First-principles data

ZnS (F-43m), on the lattice of ZnSe; PBEsol+D3; computed lowest direct bandgap 1.582 eV [expt.: unstrained ZnS (zinc blende, F-43m): band gap = 3.7 eV]
monoclinic Sn₂TiGeS₄Se₄ (C2); GGA-PBEsol; computed lowest direct bandgap 0.911 eV
α-mercurous molybdate, under uniaxial strain of +2.4% in the [001] direction; r2SCAN+rVV10; longest center-to-vertex distance in the O coordination polyhedron 1.904 Å; mean ε$_{trans}$ -0.868 %
ordered AlSb$_{0.75}$P$_{0.25}$ (P-43m), P-42m configuration; GGA-PBE (remark: doubtful: it includes the strain energy of another functional's geometry); energy difference ΔE with respect to the P-43m ordered configuration -0.014 meV per atom
B1 germanium carbide, biaxial ε$_∥$ = -1.5%, (001) plane; GGA-PBEsol; atomic volume 10 Å³/atom
Pb$_2$SnZr$_3$O$_9$ (P-3m1); SevenNet-0 (machine-learned potential); frequency of the lowest Γ-point optical mode (negative values denote imaginary frequencies) -162.9 cm-1
gamma′-Fe$_4$C (Pm-3m); GGA-PBE; net magnetization 1.6 Bohr magnetons per atom
YInGa$_2$O$_6$ (R3); MACE-MPA-0 (machine-learned potential); frequency of the lowest Γ-point optical mode (negative values denote imaginary frequencies) 129.0 cm-1